Calculated properties

formula; system; method; remark; result
wurtzite AlN with zirconium substituted on 6.25% of cation sites and a compensating cation-vacancy concentration of 2.08% of cation sites; film orientation (0001), biaxial strain 0%, one Al44Zr3N48 SQS, switching path: uniform, via layered hexagonal; DFT-PBEsol; not checked against measurements; "switching barrier 292.4 meV per formula unit; energy of the reversed state relative to the start, with the dopants left in place 0.2 meV per formula unit; spontaneous polarization (half the charge switched along c) 124.2 μC/cm²"
wz-AlN:In,La with 4.17% In and 4.17% La as percentages of all cation sites; zero stress, single Al44In2La2N48 SQS, homogeneous polarization switching via the nonpolar h-BN-like phase; DFT-r2SCAN; not checked against measurements; "switching barrier 283.4 meV per formula unit; energy of the reversed state relative to the start, with the dopants left in place 1.2 meV per formula unit; spontaneous polarization (half the charge switched along c) 129.5 μC/cm²"
wz-GaN:Mg,Ti with 8.33% Mg and 8.33% Ti as percentages of all cation sites; (0001) film, equibiaxial strain -2%, one SQS realization (Ga40Mg4Ti4N48), lowest unconstrained path found for polarization switching in 48 f.u.; r²SCAN+rVV10; not checked against measurements; switching barrier 114.4 meV per formula unit
wz-ZnO:Li,Sc with 16.7% Li and 16.7% Sc as percentages of all cation sites; stress-free, single Zn32Li8Sc8O48 special quasirandom structure, lowest-barrier path found without constraints for polarization reversal in 48 formula units; DFT-PBEsol; not checked against measurements; switching barrier 27.1 meV per formula unit
O-deficient orthorhombic Pca2_1 ZrO2 with uncompensated vacancies on 3.12% of the O sites; (001) film, biaxial strain of 0%, Zr32O62 cell, homogeneous reversal via Pbcm in which oxygen passes through the cation planes; DFT-r2SCAN; not checked against measurements; "switching barrier 126.9 meV per formula unit; energy of the reversed state relative to the start, with the dopants left in place 2.0 meV per formula unit; spontaneous polarization (half the charge switched along c) 66.0 μC/cm²"
polar o-HfO2 with 12.5% of the cations replaced by La, placed by filling adjacent cation planes normal to its b axis in turn, and 3.12% of the O sites vacant for compensation; uniform switching with interconversion of polar and spacer layers, Hf28La4O62 supercell, no external stress; DFT-r2SCAN; not checked against measurements; "switching barrier 63.1 meV per formula unit; energy of the reversed state relative to the start, with the dopants left in place 27.8 meV per formula unit; spontaneous polarization (half the charge switched along c) 38.6 μC/cm²"
Pca2₁ Hf0.25Zr0.75O2 with 3.12% Ge on the cation sites; 0 GPa, one Zr24Hf7GeO64 quasirandom supercell, spatially uniform +P to −P switching, cross-plane oxygen motion through Pbcm; HSE06 on r²SCAN+rVV10 geometries; not checked against measurements; switching barrier 178.1 meV per formula unit
polar orthorhombic (Pca21) HfO2 with Y on 6.25% of the cation sites and compensating vacancies on 1.56% of the O sites; film orientation (001), biaxial strain -1%, one Hf30Y2O63 SQS, switching path: uniform, via tetragonal; r²SCAN+rVV10; not checked against measurements; "switching barrier 69.7 meV per formula unit; energy of the reversed state relative to the start, with the dopants left in place 19.2 meV per formula unit; spontaneous polarization (half the charge switched along c) 51.8 μC/cm²"
polar orthorhombic (Pca21) Hf0.5Zr0.5O2 with Zn on 3.12% of the cation sites and compensating vacancies on 1.56% of the O sites; (111) film, equibiaxial strain -2%, one SQS realization (Zr16Hf15ZnO63), lowest unconstrained path found for polarization switching in 32 f.u.; DFT (LDA); not checked against measurements; switching barrier 21.7 meV per formula unit
polar orthorhombic (Pca21) ZrO2 with La on 6.25% of the cation sites and compensating vacancies on 1.56% of the O sites; (111) film at -2% biaxial strain, one quasi-random Zr30La2O63 cell, uniform polarization reversal with the polar and spacer layers swapping roles; DFT-r2SCAN; not checked against measurements; "switching barrier 34.7 meV per formula unit; energy of the reversed state relative to the start, with the dopants left in place 30.7 meV per formula unit; spontaneous polarization (half the charge switched along c) 43.3 μC/cm²"
polar orthorhombic (Pca21) ZrO2 with Mg on 3.12% of the cation sites and Mo on 3.12% of the cation sites; stress-free, single Zr30MgMoO64 special quasirandom structure, lowest-barrier path found without constraints for polarization reversal in 32 formula units; DFT-r2SCAN; not checked against measurements; switching barrier 18.1 meV per formula unit
wurtzite AlN with Be on 16.7% of the cation sites and Sn on 16.7% of the cation sites; stress-free, one quasi-random Al32Be8Sn8N48 cell, lowest unconstrained path found for polarization reversal in 48 formula units; DFT-PBEsol; not checked against measurements; switching barrier 73.0 meV per formula unit